Computed values

## bare monoclinic HfO2(001), C atom (bonded to 3 H and C; one of 4 alike) of intact adsorbed Si(OEt)4, coverage 0.95 per nm²
r²SCAN on r²SCAN+rVV10 geometries results
remark: the surface is metastable, as it has a lower form; partly dissociated, with a bond stretched by over 18%; at best metastable, as a reacted form is lower
ground-state Bader charge of C: 0.03 e
QTAIM charge of C in the presence of the core hole, including the hole's charge: -1.12 e
number of electrons gained by the adsorbate on core-hole formation from Bader analysis, which overestimates the charge transfer: 0.11
range (max − min) of C 1s shifts over like atoms in the initial-state approximation: 0.21 eV

## amorphous In-Ga-Zn oxide (In:Ga:Zn = 1:2:1), Ga atom (bonded to 4 O at 1.82 to 1.93 Å) (the higher in coupling of 2 such), defect-free, quenched sample 7
HSE06 on r²SCAN geometries results
remark: such values missed their lab check; a learned potential made the glass
⁷¹Ga QCC (C_Q): 20.1 MHz

## silicon vacancy (V_Si) in the vicinity of the Si(001)-Si2N2O interface, Si side of interface 1, 0.9 Å in, 2×N + 2×Si bonding
TASK results
remark: one site in one model; a nearby site is lower; a lower state of another sort isn't counted; includes a wider rearrangement of the stack; the carrier is trapped on other atoms nearby; its rebonding leaves an atom further out short of a bond; the same calculation in HSE06 missed its lab check
defect level (+1/0) above EV of silicon: 0.24 eV
defect level (0/-1) above EV of silicon: 0.78 eV

## the reaction CH3CH2OH* → CH3CHOH* + H* on Rh(111) precovered with 9.9 F per nm², 1.01 nm² cell
harmonic transition-state theory on rev-vdW-DF2 results
remark: this method missed its lab check on clean surfaces' barriers
log10 kf(200 °C) in s⁻¹: 4.0
log10 kf(300 °C) in s⁻¹: 5.5
log10 kf(400 °C) in s⁻¹: 6.5